Calculated properties

1. Sc3AlO (No. 221): r2SCAN density of states within about 0.4 eV of the Fermi level 0.654 states/eV per atom
2. AlInSSe2 (No. 9): r²SCAN+D3(BJ) volume 26 Å³ per atom
3. Zn4Se3Te (Cm): TPSS computed band gap 1.1 eV
4. ZrNi6Al (No. 123), +3% equibiaxial strain in (110): PBEsol volume 12 Å³ per atom
5. Ba2CN2Br2 (C2/m), -1% biaxial strain in the (001) plane: r2SCAN lattice constant a 10.27 Å, lattice constant b 4.635 Å, lattice constant c 7.910 Å, density 4.213 g/cm³, mean distance to the nearest neighbour 2.258 Å, shortest distance from Br to its first shell of neighbours 3.253 Å
6. HfZrTiN3 (No. 186): PET-OMat-S (machine-learned potential) energy of formation -1.7 eV per atom
7. TiSn2S3Se3 (No. 156): rVV10 (remark: without LO-TO splitting) top optical phonon 316 cm⁻¹
8. GeSi5 (P3m1): r2SCAN (remark: doubtful: it includes the strain energy of another functional's geometry) energy of formation 0.0 eV per atom
9. Zn2PbO4 (Fd-3m): r2SCAN volume 12 Å³ per atom
10. MgFeF6 (No. 148), +1.6% equibiaxial strain in (0001): r2SCAN (remark: doubtful: two programs disagree under PBEsol) lattice constant a 5.110 Å, lattice constant c 13.12 Å
11. La3YAl4S12 (Pm): MACE-MPA-0 (machine-learned potential) lowest optical phonon at the zone centre (negative if imaginary) 68.15 cm⁻¹
12. SrW2O6 (No. 12), -0.5% equibiaxial strain in (001): BLYP computed band gap 1.4 eV
13. MgCu2Sn2 (No. 12): MGGAC density of states within about 0.2 eV of the Fermi level 0.277 states/eV per atom
14. ordered Mg0.25Cd0.75Te (No. 121): HSEsol computed band gap 1.8 eV
15. ZrNb2W3 (No. 123): HSE06 volume 17 Å³ per atom
16. V4N3 (No. 139): GAM density of states within about 0.2 eV of the Fermi level 0.669 states/eV per atom
17. BaMgSn2Te4 (No. 10): r²SCAN+SOC energy of formation -0.8 eV per atom
18. HfIrPtNi (No. 47): r2SCAN net moment 0.2 μB per atom
19. ZrSnSSe3 (No. 156), P = 1.5 GPa: HSE06+D3 change in volume -5.801 %
20. Rb2TlKH4 (Cmmm): PBEsol mean electron mass 0.48 electron masses
21. ZnGa2SiAs4 (No. 121), +1% equibiaxial strain in (100): HISS computed band gap 2.0 eV
22. Pb3Sn3SeS5 (Cm): LDA computed band gap 0.2 eV
23. ordered Sr0.5Ca0.5SnO3 (No. 44), in the unit cell of SrPbSn2O6: r2SCAN computed smallest direct gap 2.536 eV
24. Ta2MoSi2 (No. 127): r2SCAN resistivity at 300 K 43 μΩ cm